DFT results

Crystal; Case; Functional; Remark; Result
aluminium nitride; substitutional phosphorus impurity at the nitrogen site (P_N), charge +1, spin 1/2, about C3v symmetry, nucleus: Al with 3 N at 1.85 Å and 1 P at 2.42 Å, 2.42 Å from the atom with the most spin; DD-PBE0 on HSE06 geometries; the isotropic part lacks core polarization; "isotropic hyperfine parameter a for ²⁷Al -36.2 MHz; ²⁷Al anisotropic hyperfine constant b (A∥ = a + 2b) 9.30 MHz"
gas-phase DEA reaction CH2FCH=CH2 + e⁻ → CH2FCHCH + H⁻; parent molecule: 3-fluoropropene; B2GP-PLYP-D3(BJ)//ωB97X-D3(BJ); not checked against measurements; thermodynamic threshold (T = 0 K) 4.18 eV
amorphous InGaZnO4 (cooled at 3 K/ps); O atom (neighbours Ga at 1.80 Å (which has 4 O), Zn at 1.92 Å (4 O), In at 2.09 Å (6 O)), defect-free, quenched sample 2, 1 eV broadening, energy scale calibrated to ZnO's measured peak; r2SCAN with a full core hole; "such values missed their lab check; a learned potential made the glass"; "onset energy of the oxygen K-edge NEXAFS spectrum at the 0.25 Mb level 532.26 eV; O K-edge absorption centroid position in the 528–548 eV window 538.70 eV; O K-edge XAS peak position (1st of 4 peaks) 534.3 eV; O K-edge NEXAFS peak energy (2nd peak out of 4) 536.0 eV; O K-edge photoabsorption peak location (no. 3 of 4) 537.8 eV; O K-edge XAS peak position (4th of 4 peaks) 544.9 eV"
aqueous-phase ligand exchange [Cd(H2O)7]²⁺ + C3H2O4²⁻ → [Cd(C3H2O4)(H2O)6] + H2O; ligand, in any protonation state: malonate; ωB97M-V/C-PCM//B3LYP-D4 with no outer waters; the same calculation in ωB97M-V/SMD missed its lab check; lg K for complex formation at 25 °C 16.7
surface-bound Mo(NH2)(HF)F5 on (001)-oriented, Mo/N-terminated beta-phase Mo2N; -; r2SCAN+rVV10//rev-vdW-DF2; "the same calculation in rev-vdW-DF2 missed its lab check; may include the slab's own magnetism; some starts fell apart, so it may be short-lived"; formation energy w.r.t. Mo(s) + HF(g) + NH3(g) + H2(g) -7.09 eV
stepped silicon (001)-(2×1) surface, rebonded SB edge structure, all other surface sites capped by H; "reaction SiH2(g) → SiH2* (addition to dangling bonds; the Si atom bridges the two sites) at the two atoms of the upper terrace's last dimer (bare Si and bare Si), 4.73 nm² cell"; r2SCAN+rVV10; a structure isn't fully relaxed; zero-point vibrational contribution to the energy of reaction, with the separated reactants as the zero of energy and the product as the final state 0.16 eV
gas-phase reaction Ni(MeCp)2 + HF → Ni(MeCp)F + MeCpH; -; PBE0-D3(BJ); -; "size of the imaginary frequency along the reaction coordinate at the transition state 771 cm⁻¹; breaking F-H bond length in the transition state 1.261 Å; breaking Ni-C bond length in the transition state 3.075 Å; d(C-H) of the forming bond in the transition state 1.298 Å; d(Ni-F) of the forming bond in the transition state 1.961 Å"
gas-phase reaction C6H5NH2 + cyclo[CH2SiH2CH2SiH2] → C6H5NHSiH2CH2SiH2CH3; "second reactant: a molecular model of a carbosilane ring of two Si; surface modeled: a low-k organosilicate"; ωB97M-V//ωB97X-D3(BJ); -; "transmission coefficient κ (Eckart tunneling, highest TS, 100 °C) 1.1; transmission coefficient κ (Eckart tunneling, highest TS, 200 °C) 1.1; transmission coefficient κ (Eckart tunneling, highest TS, 300 °C) 1; transmission coefficient κ (Eckart tunneling, highest TS, 400 °C) 1"
bare Rh(111); "surface Rh atom (bonded to 9 Rh, and to Cl and Al of the adsorbate; 0.1 Å above the adsorbate-free surface's top heavy atom; one of 2 alike) beside intact adsorbed AlCl3, coverage 1.01 per nm²"; RPBE ΔSCF on r2SCAN+rVV10 geometries; "its lab check passed, but had no case like this; at best metastable, as a reacted form is lower"; "Rh 3d5/2 core-level binding energy (CLBE, Fermi-level reference, aligned to one measured peak) 306.98 eV; E_B(Rh 3d5/2) − E_B(substrate Rh 3d5/2) -0.24 eV"
bond scission of adsorbed AlCl2 that gives AlCl* and Cl* on molybdenum (110); -; rev-vdW-DF2; -; "Al-Cl bond length in the transition state (breaking bond) 2.44 Å; absolute value of the transition-state imaginary frequency, frozen slab 21 cm⁻¹; transition-state net Bader charge of the adsorbate -0.36 e; ΔE_ZPE‡ for the forward reaction -0.01 eV"
the reaction Cu(acac)2* → Cu(acac)* + acac* on Al-terminated θ-CuAl2(001) precovered with 21.9 Cu per nm²; 1.83 nm² cell, acac: acetylacetonate; optB88-vdW//rev-vdW-DF2; "the same calculation in rev-vdW-DF2 missed its lab check on clean surfaces' barriers; the surface itself rearranges; the layer rearranges into a lower form than its reference; an adsorbed state may be short-lived; it may split as it lands; the barrier may be far too high, as the path may not begin at the reactant's lowest pose; counts from the reactant's rearranged layer; the layer is metastable"; reaction barrier measured from the adsorbed reactant 0.24 eV
non-crystalline Al2O3 with 7.2 surface OH groups per square nanometer; "MoOF4 adsorbed on a full inhibitor layer of bis(dimethylamino)dimethylsilane (bound by SiMe2(NMe2)2 + H* → SiC4H12N* + C2H7N; 1.8 per nm²), 1.11 nm² cell"; transition-state theory on r2SCAN+rVV10; "not checked against measurements; one patch of a glass that a learned potential made; the slab has a lower form; with estimated vibrations"; "Arrhenius parameter E_a of molecular desorption at 400 °C 1.38 eV; log10 of the frequency factor for molecular desorption in s⁻¹ at 400 °C 17.6; log10 of the molecular desorption rate constant in s⁻¹ at 250 °C 4.3; log10 of the molecular desorption rate constant in s⁻¹ at 400 °C 7.3; log10 of the molecular desorption rate constant in s⁻¹ at 550 °C 9.1"